First-principles data

When LaCuGa5 (P4/mmm) is calculated with r2SCAN, the hyperbolic spectral bandwidth Δ(ħω) is 0.00 eV and the mean ε2 over 800–2500 nm (interband only, no Drude term) is 53.
We ran r2SCAN on Y4Ir3Pd (P4/mmm) and found that its hyperbolic spectral bandwidth Δ(ħω) is 0.00 eV and its mean ε2 over 800–2500 nm (interband only, no Drude term) is 42.
We ran r2SCAN on the Ag-Zn-Ga compound Ag$_2$Zn$_8$Ga (C2/m) and found that its hyperbolic spectral bandwidth Δ(ħω) is 0.00 eV and its mean ε2 over 800–2500 nm (interband only, no Drude term) is 53.
When Ca$_2$Au$_4$AlSi$_3$ (calcium gold aluminum silicide) (P$\bar{4}$m2) is calculated with r2SCAN, the hyperbolic spectral bandwidth Δ(ħω) is 0.00 eV and the mean ε2 over 800–2500 nm (interband only, no Drude term) is 21.